DFT results

Q: What does r2SCAN+rVV10 with HSE06 band edges give for tetragonal indium(101)/hexagonal lanthanum fluoride selenide (0001) (remark: this method failed a lab check: a barrier's change between two metals on one substrate)?
A: The electron Schottky barrier is 0.0947 eV and the hole Schottky barrier is 2.35 eV.

Q: What does r²SCAN give for the orthorhombic Ti-Mo compound TiMo(111) surface in No. 65?
A: The surface energy γ is 2.36 J/m^2.

Task: estimate the a dielectric-dependent hybrid + spin-orbit coupling result for the Ba0.5Pb0.5Hf0.5Ti0.5O3/BaHf0.5Sn0.5O3 interface, strained to SrZr0.5Hf0.5O3 (001) (remark: this method failed a lab check: barrier for electrons).
Answer: conduction band step from Ba0.5Pb0.5Hf0.5Ti0.5O3 to BaHf0.5Sn0.5O3 2.16 eV

Task: estimate the r2SCAN+rVV10 with HSE06 band edges result for trigonal Sb2Te(0001)/orthorhombic Sr3SiO(010) (remark: this method failed a lab check: a barrier's change between two metals on one substrate).
Answer: electron Schottky barrier 0.766 eV and hole Schottky barrier -0.0832 eV